Crystal	Case	Functional	Remark	Result
tetragonal (P42/nmc) ZrO2 with Ce on 6.25% of the cation sites	clamped to the polar phase's (001) plane at +2% biaxial strain, in its own lowest orientation, one quasi-random Zr30Ce2O64 cell	r2SCAN+rVV10	the tetragonal cell is distorted, and is tetragonal only on average	average transverse effective charge Z*T of Ce 5.48 e; average transverse effective charge Z*T of Zr 5.25 e; average transverse effective charge Z*T of O -2.63 e
polar orthorhombic (Pca21) HfO2 with Ce on 25% of the cation sites	stress-free, one quasi-random Hf24Ce8O64 cell	r2SCAN+rVV10	-	average transverse effective charge Z*T of Ce 5.52 e; average transverse effective charge Z*T of Hf 5.33 e; average transverse effective charge Z*T of O -2.69 e